DFT results

DD-PBE0 on HSE06 geometries gives Ag in an interstitial position in beta-Si3N4 in P6_3/m (charge -2, spin 1/2, about Cs symmetry, nucleus: Si with 4 N at 1.80 to 1.92 Å and 1 Si at 2.37 Å, with the most spin, mean of 2 alike) (remark: this charge is never the stable one; the isotropic part lacks core polarization) an isotropic ²⁹Si hyperfine coupling a of -148 MHz and an axial ²⁹Si hyperfine coupling b (A∥ = a + 2b) of -22.5 MHz.
r2SCAN on HSE06 geometries gives Y on Si's site in zinc-blende SiGe in F-43m (an ordered alloy, charge 0, spin 1/2, about Cs symmetry, nucleus: Si with 4 Ge at 2.37 to 2.42 Å, 2.37 Å from the atom with the most spin, mean of 2 alike) (remark: sensitive to the k-mesh; the isotropic part lacks core polarization) an isotropic ²⁹Si hyperfine coupling a of -24.9 MHz and an axial ²⁹Si hyperfine coupling b (A∥ = a + 2b) of -2.30 MHz.
r2SCAN on HSE06 geometries gives a substitutional Re impurity at the Si site in 4H-SiC (4H polytype, charge 0, spin 1/2, on the hexagonal site of Si, about Cs symmetry, nucleus: Si with 4 C at 1.86 to 1.89 Å, 3.11 Å from the atom with the most spin) (remark: a mean over unlike nuclei or directions; the isotropic part lacks core polarization) an isotropic ²⁹Si hyperfine coupling a of -22.5 MHz and an axial ²⁹Si hyperfine coupling b (A∥ = a + 2b) of -3.22 MHz.
DD-PBE0 on HSE06 geometries gives a substitutional Pt impurity neighboring a substitutional S impurity in diamond cubic Si in Fd-3m (charge -1, spin 1/2, about Cs symmetry, nucleus: Si with 3 Si at 2.34 to 2.52 Å, 1 S at 2.66 Å and 1 Pt at 2.79 Å, 2.79 Å from the atom with the most spin) (remark: this charge is never the stable one; the isotropic part lacks core polarization) an isotropic ²⁹Si hyperfine coupling a of 11.6 MHz and an axial ²⁹Si hyperfine coupling b (A∥ = a + 2b) of 0.25 MHz.
DD-PBE0 on HSE06 geometries gives a substitutional Al impurity at the Si site neighboring a substitutional Hf impurity at the Si site in α-quartz SiO2 in P3_221 (charge 0, spin 1/2, about C1 symmetry, nucleus: Si with 4 O at 1.60 to 1.62 Å, 3.48 Å from the atom with the most spin) (remark: HSE06, which gave the structure, may spread the hole too far; the isotropic part lacks core polarization) an isotropic ²⁹Si hyperfine coupling a of 9.55 MHz and an axial ²⁹Si hyperfine coupling b (A∥ = a + 2b) of -0.67 MHz.
r2SCAN on HSE06 geometries predicts that Co on Si's site in Si2N2O in Cmc21 (charge +1, spin 3, about C1 symmetry, nucleus: Si with 1 O at 1.61 Å and 3 N at 1.71 to 1.76 Å, 3.22 Å from the atom with the most spin, mean of 2 alike) (remark: the isotropic part lacks core polarization) has an isotropic ²⁹Si hyperfine coupling a of 3.25 MHz and an axial ²⁹Si hyperfine coupling b (A∥ = a + 2b) of -0.37 MHz.
HSE06 gives a substitutional Si impurity at the Al site neighboring a missing Al atom in wurtzite AlN in P6_3mc (charge -1, spin 1/2, about C1 symmetry, nucleus: Si with 4 N at 1.68 to 1.81 Å, part of the defect, 5.02 Å from the atom with the most spin) (remark: the isotropic part lacks core polarization) an isotropic ²⁹Si hyperfine coupling a of -0.36 MHz and an axial ²⁹Si hyperfine coupling b (A∥ = a + 2b) of -0.15 MHz.
PBEsol on HSE06 geometries gives a substitutional Fe impurity at the Hf site in hafnon (HfSiO4) (charge +1, spin 7/2, about C1 symmetry, nucleus: Si with 4 O at 1.60 to 1.66 Å, 3.32 Å from the atom with the most spin) (remark: not a gapped ground state in this method; the isotropic part lacks core polarization) an isotropic ²⁹Si hyperfine coupling a of 4.30 MHz and an axial ²⁹Si hyperfine coupling b (A∥ = a + 2b) of -0.31 MHz.
PBEsol on HSE06 geometries predicts that a substitutional La impurity at the Zr site neighboring a substitutional N impurity at the O site in zircon (ZrSiO4) (charge 0, spin 1, about Cs symmetry, nucleus: Si with 3 O at 1.58 to 1.60 Å and 1 N at 1.79 Å, 1.79 Å from the atom with the most spin) (remark: the ground state is unsure; the isotropic part lacks core polarization) has an isotropic ²⁹Si hyperfine coupling a of 22.9 MHz and an axial ²⁹Si hyperfine coupling b (A∥ = a + 2b) of -0.34 MHz.
HSE06 gives a substitutional Al impurity at the B site neighboring a substitutional Si impurity at the B site in h-BN in P6_3/mmc (at the measured lattice, charge 0, spin 1/2, about C1 symmetry, nucleus: Si with 3 N at 1.68 to 1.71 Å, part of the defect and with the most spin) (remark: the isotropic part lacks core polarization) an isotropic ²⁹Si hyperfine coupling a of -769 MHz and an axial ²⁹Si hyperfine coupling b (A∥ = a + 2b) of -59.7 MHz.